{"formula": "Pd₅Ag₂Cu₂Sn₃", "sg": "No. 44", "case": "-1.2% [001] uniaxial strain", "xc": "HISS", "calculated electronic band gap [eV]": 0.00}
{"formula": "2H-NbSe₂", "sg": "No. 194", "xc": "rev-vdW-DF2", "Poisson's ratio νH in the Hill approximation": 0.302}
{"formula": "ZnGa₂SnN₄", "sg": "No. 6", "xc": "r2SCAN", "E_form [eV/atom]": -0.32}
{"formula": "Y₂GaAlN₄", "sg": "No. 12", "xc": "revTPSS", "remark": "doubtful: it includes the strain energy of another functional's geometry", "E_form [eV/atom]": -1.10}
{"formula": "Zr5Si4", "sg": "R-3m", "case": "+0.75% biaxial strain in the (0001) plane", "xc": "SG4", "volume [Å3/atom]": 19.7}
{"formula": "Mg₃Zn₃S₂Se₄", "sg": "No. 8", "xc": "MACE-MPA-0 (machine-learned potential)", "remark": "without LO-TO splitting", "highest-frequency Γ mode without LO–TO splitting [cm-1]": 324}
{"formula": "SrRh2SiGe", "sg": "P4/nmm", "xc": "r2SCAN", "E_form [eV/atom]": -0.83}
{"formula": "C₈H₆N₂O₂S₄", "sg": "No. 2", "xc": "r2SCAN+rVV10", "harmonic mean of the directional hole effective masses [mₑ]": 0.939}
{"formula": "Nb₂Sn", "sg": "No. 139", "xc": "PBEsol", "compression modulus [GPa]": 166}
{"formula": "Bi₂O₃", "sg": "No. 114", "xc": "WC", "electron effective mass [mₑ]": 0.44}
{"formula": "NbRu₅Al₄", "sg": "No. 123", "xc": "HSE06", "volume [Å3/atom]": 13.7}
{"formula": "Na₂CdSTe", "sg": "No. 156", "xc": "PBEsol+D3", "θD^el [K]": 225.6}
{"formula": "Al4BAs5", "sg": "I-4m2", "xc": "GFN1-xTB (tight binding)", "modulus of rigidity (Hill average) [GPa]": 23.15, "Young's modulus E in the Hill approximation [GPa]": 63.26, "second-order elastic constant C11 [GPa]": 132.0, "second-order elastic constant C12 [GPa]": 38.31, "second-order elastic constant C13 [GPa]": 61.35, "second-order elastic constant C33 [GPa]": 123.7}
{"formula": "CaAl₂Te₄", "sg": "No. 97", "xc": "HSE06", "a [Å]": 8.147, "c [Å]": 6.677, "density [g/cc]": 4.530, "mean nearest-neighbour distance [Å]": 2.742, "minimum distance from Te to its nearest neighbors [Å]": 2.626, "maximum first-shell bond length around tellurium [Å]": 2.626}
{"formula": "LaOsSbO₆", "sg": "No. 149", "xc": "optPBE-vdW", "E_form [eV/atom]": -2.04}
{"formula": "ordered Li₃As₀.₅Sb₀.₅", "sg": "No. 187", "xc": "BEEF-vdW", "volume [Å3/atom]": 17.8}
{"formula": "C₁₀H₄As₂S₂", "sg": "No. 14", "xc": "r2SCAN+D3(BJ)", "density [g/cc]": 2.520, "mean nearest-neighbour distance [Å]": 1.354, "a [Å]": 3.156, "unit-cell parameter b [Å]": 9.225, "c [Å]": 15.38, "β (conventional cell) [degrees]": 95.67}
{"formula": "Cr₈Al", "sg": "No. 139", "case": "-1% [001] uniaxial strain", "xc": "r2SCAN", "average transverse strain [%]": 0.226}
{"formula": "InGaSSe2", "sg": "P3m1", "xc": "r2SCAN+rVV10", "E_form [eV/atom]": -0.60}
{"formula": "rutile TaO₂", "case": "+2.25% strain along [100], no Poisson relaxation", "xc": "r2SCAN", "mean nearest-neighbour distance [Å]": 2.023, "minimum distance from O to its nearest neighbors [Å]": 2.023, "maximum first-shell bond length around oxygen [Å]": 2.095}
{"formula": "MnIr2Al3", "sg": "P4/mmm", "case": "-3.6% biaxial strain in the (110) plane, other dimensions held", "xc": "PBEsol", "electronic density of states near the Fermi level (within about 0.2 eV) [states/eV per atom]": 0.414, "near-EF spin polarization [%]": -67.97, "maximum site-projected spin moment [Bohr magnetons]": 1.350, "strain energy [meV per atom]": 58.49, "mean biaxial stress (tension positive) [GPa]": -22.02}
{"formula": "Pb2OSe", "sg": "P4/nmm", "xc": "LAK", "remark": "doubtful: it includes the strain energy of another functional's geometry", "E_form [eV/atom]": -0.89}
{"formula": "Hf₃Ir₅", "sg": "No. 55", "xc": "r2SCAN", "modulus of rigidity (Hill average) [GPa]": 113.5, "Young's modulus E in the Hill approximation [GPa]": 296.0, "Poisson's ratio νH in the Hill approximation": 0.303, "longitudinal wave velocity of the polycrystalline aggregate [km s⁻¹]": 4.603, "transverse wave speed cT in a polycrystalline solid [km s⁻¹]": 2.446, "θD^el [K]": 320.5}
{"formula": "RaCrS2", "sg": "P4/nmm", "case": "spins ferromagnetic", "xc": "HSE06", "maximum site-projected spin moment [Bohr magnetons]": 3.531}
{"formula": "Cu2Ti3O8", "sg": "C2/m", "xc": "SevenNet-l3i5 (machine-learned potential)", "remark": "without LO-TO splitting", "highest-frequency Γ mode without LO–TO splitting [cm-1]": 683}
{"formula": "Sc4P2Se3", "sg": "C2/m", "xc": "HSE06", "density [g/cc]": 3.894, "mean nearest-neighbour distance [Å]": 2.576, "a [Å]": 12.80, "unit-cell parameter b [Å]": 3.870, "c [Å]": 9.671, "β (conventional cell) [degrees]": 121.6}
{"formula": "C₁₀H₆Se₂", "sg": "No. 2", "case": "under 1 GPa pressure", "xc": "r2SCAN+rVV10", "calculated electronic band gap [eV]": 2.15}
{"formula": "Pb₂SiO₄", "sg": "No. 62", "xc": "DD-RSH-CAM", "calculated electronic band gap [eV]": 5.14}
{"formula": "MnFeSe₂", "sg": "No. 115", "case": "+1.5% [001] uniaxial strain", "xc": "rev-vdW-DF2", "net magnetization [μ_B/atom]": 0.77}
{"formula": "CaPb₂Nb₃O₉", "sg": "No. 164", "xc": "MACE-MPA-0 (machine-learned potential)", "second-order elastic constant C11 [GPa]": 223.4, "second-order elastic constant C12 [GPa]": 158.8, "second-order elastic constant C13 [GPa]": 155.3, "second-order elastic constant C33 [GPa]": 211.9, "second-order elastic constant C44 [GPa]": 34.51}
{"formula": "NbIrSi", "sg": "No. 74", "xc": "MACE-MPA-0 (machine-learned potential)", "modulus of rigidity (Hill average) [GPa]": 99.89, "Young's modulus E in the Hill approximation [GPa]": 263.3, "Poisson's ratio νH in the Hill approximation": 0.318, "longitudinal wave velocity of the polycrystalline aggregate [km s⁻¹]": 5.666, "transverse wave speed cT in a polycrystalline solid [km s⁻¹]": 2.927, "θD^el [K]": 396.8}
{"formula": "chalcopyrite CuAlS2", "sg": "I-42d", "case": "-1% biaxial strain in the (001) plane", "xc": "HSE06", "calculated lowest direct band-gap energy E_dir [eV]": 3.257, "harmonic mean of the directional hole effective masses [mₑ]": 0.781, "strain energy [meV per atom]": 1.664, "mean biaxial stress (tension positive) [GPa]": -1.482, "lab value": "unstrained CuAlS2 (I-42d): hole mass = 1.1 m_e (single crystal, heavy holes, topmost valence band V1, from exciton translation mass 1.0-1.3, exciton reflectivity analysis); unstrained CuAlS2 (chalcopyrite, I-42d): band gap = 3.49 eV (300 K, direct, electroreflectance)"}